First-principles data

The band of the scissor of NH2 bonded to Hf and Si (3 modes per cell) at the reacting site after the step N-HfCl3* + N2H4 → N-HfCl2(NHNH2)* + HCl (earlier: HfCl4 binds at N-H and loses Cl as HCl) on β-Si3N4(0001) with 6.0 NH2 and 6.0 NH per nm² (1.5 nm² cell) was studied in r2SCAN+rVV10 (remark: such values missed their lab check in r2SCAN+rVV10; the product may have lower forms), where its position of the band's lowest-lying mode in the harmonic approximation equals 1558 1/cm and its harmonic vibrational frequency of the band's highest mode equals 1566 1/cm.
Within r2SCAN+rVV10, the band of the symmetric Ti-F stretch of F bonded to three Ti (mixed with the motion of the slab's own bonds; the lower in wavenumber of 2 such; 11 modes per cell) on TiN(111), with a full layer of F in the places of the next N (0.9 nm² per periodic cell) (remark: such values missed their lab check in r2SCAN+rVV10; an idealized termination; less sure, as it couples to atoms that were held) is found to have a position of the band's lowest-lying mode in the harmonic approximation of 400 1/cm and a harmonic vibrational frequency of the band's highest mode of 450 1/cm.
The band of the antisymmetric deformation of CH3 bonded to C (2 modes per cell) at the reacting site after the step Si-H* + Ru(EtCp)(dmpd) → Si-Ru(EtCp)* + Hdmpd (dmpd = 2,4-dimethylpentadienyl) on H/Si(100)-(2×1) at 1 ML coverage (one H on each dimerized Si) (1.2 nm² per periodic cell) was studied in r2SCAN+rVV10 (remark: the product may have lower forms), where its position of the band's lowest-lying mode in the harmonic approximation equals 1477 1/cm and its harmonic vibrational frequency of the band's highest mode equals 1487 1/cm.
The band of the antisymmetric deformation of CH3 bonded to Si (6 modes per cell) at the reacting site after the step Ge-H* + SiMe3(NMe2) → Ge-SiMe3* + HNMe2 on H/Ge(111) at 1 ML coverage (one H atop each surface Ge) (1.2 nm² per periodic cell) was studied in r2SCAN+rVV10 (remark: the product may have lower forms), where its position of the band's lowest-lying mode in the harmonic approximation equals 1430 1/cm and its harmonic vibrational frequency of the band's highest mode equals 1451 1/cm.
Within r2SCAN+rVV10, the band of the antisymmetric deformation of CH3 bonded to Si (6 modes per cell) at the reacting site before the step O-SiMe3* + WF6 → O-WF5* + SiMe3F (earlier: SiMe3(NMe2) binds at O-H and loses NMe2 as HNMe2) on (101)-oriented alpha-cristobalite SiO2 with 4.9 Q3 Si-OH surface sites per nm² (1.6 nm² per periodic cell) (remark: such values missed their lab check in r2SCAN+rVV10) is found to have a position of the band's lowest-lying mode in the harmonic approximation of 1434 1/cm, a harmonic vibrational frequency of the band's highest mode of 1465 1/cm, a harmonic wavenumber for polarization perpendicular to the surface of 1460 1/cm and a ν̃_harm for in-plane polarised light of 1449 1/cm.
Within r2SCAN+rVV10, the band of the umbrella of CH3 bonded to Si (2 modes per cell) at the reacting site before the step O-H* + O-SiMe2(NMe2)* → (O)2SiMe2* + HNMe2 (earlier: SiMe2(NMe2)2 binds at O-H and loses NMe2 as HNMe2) on amorphous InGaZnO4 surface carrying 6.9 × 10¹⁴ OH/cm² (1.2 nm² per periodic cell) (remark: such values missed their lab check in r2SCAN+rVV10; one small patch, and a learned potential made the glass) is found to have a position of the band's lowest-lying mode in the harmonic approximation of 1263 1/cm, a harmonic vibrational frequency of the band's highest mode of 1270 1/cm, a harmonic wavenumber for polarization perpendicular to the surface of 1263 1/cm and a ν̃_harm for in-plane polarised light of 1270 1/cm.
Within r2SCAN+rVV10, the band of the antisymmetric C-H stretch of CH3 bonded to N (2 modes per cell) at the reacting site after the step SiMe3(NMe2) → SiMe3* + NMe2* on uncovered (100) face of copper (1.0 nm² per periodic cell) (remark: such values missed their lab check in r2SCAN+rVV10; the product may have lower forms) is found to have a position of the band's lowest-lying mode in the harmonic approximation of 2985 1/cm and a harmonic vibrational frequency of the band's highest mode of 2995 1/cm.
The band of the rock of CH3 bonded to N (mixed with the antisymmetric N-C stretch of CH3 bonded to N; the 3rd highest in wavenumber of 4 such; 5 modes per cell) at the reacting site after the step Hf(NMe2)4 → Hf(NMe2)3* + NMe2* on bare Ir(111) (1.0 nm² cell) was studied in r2SCAN+rVV10 (remark: such values missed their lab check in r2SCAN+rVV10; the product may have lower forms), where its position of the band's lowest-lying mode in the harmonic approximation equals 1129 1/cm and its harmonic vibrational frequency of the band's highest mode equals 1148 1/cm.